## CN₃Nb₂V₂ (space group P3m1)
DFT-r2SCAN results
energy of formation: -0.92 eV/atom

## BaNb2O6 (space group C2/m), -0.8% uniaxial strain along [001]
HISS+SOC results
remark: without LO-TO splitting
top optical phonon: 903 cm-1